{"compound": "amorphous SiO2 surface with an OH density of 4.1 nm⁻²", "system": "reaction [C4H9O3P]H* + Hf(MeCp)2Me(OMe) → [C4H9O3P]Hf(MeCp)2(OMe)* + CH4 (Hf(MeCp)2Me(OMe) = methoxo(methyl)bis(methylcyclopentadienyl)hafnium) at a full inhibitor layer of butylphosphonic acid (bound by BuPO3H2 + OH* → PC4H10O3* + H2O; 3.4 per nm²), 1.45 nm² supercell, gas pressure 10 Pa", "method": "transition-state theory on rev-vdW-DF2//r2SCAN+rVV10", "remark": "not checked against measurements; a spectator ligand has slipped on or left its metal; from a constrained structure, not a true saddle; one patch of a glass that a learned potential made; the separated products may be too high; the slab has a lower form; the top may be a constrained point on the way into the layer; with estimated vibrations", "log10 of the site-normalised net rate (s⁻¹) at 150 °C, parallel reactions not considered": -12.8, "log10 of the site-normalised net rate (s⁻¹) at 250 °C, parallel reactions not considered": -11.1, "log10 of the site-normalised net rate (s⁻¹) at 350 °C, parallel reactions not considered": -9.9}